DFT results

AlCu2InO4 (P-3m1), -1.6% biaxial strain in the (0001) plane; PBE+D3; calculated smallest direct gap 1.386 eV
In4BSc3N8 (P3m1); PBEsol; calculated smallest direct gap 0.453 eV
SnS2, atomically thin sheet, +3% biaxial strain in its plane; PBE0@PBE; calculated smallest direct gap 3.445 eV
ordered Ge0.4Si0.6 (R-3m); PBEsol; calculated smallest direct gap 0.871 eV
CsRbCl2 (P4/mmm), -1% biaxial strain in the (001) plane; PBE; calculated smallest direct gap 4.976 eV
ordered Sn0.5Si0.5O2 (Pnc2); GW (G₀W₀@PBE); calculated smallest direct gap 4.574 eV
6H-SiC, started as P63mc; HSE06; calculated smallest direct gap 4.169 eV; vs experiment: SiC (3C, F-43m): smallest direct gap = 5.8 eV (X5v-X1c critical point transition, assigned with band calculation, reflectivity)
GeSi4C7 (P-6); PBE+D3; calculated smallest direct gap 0.240 eV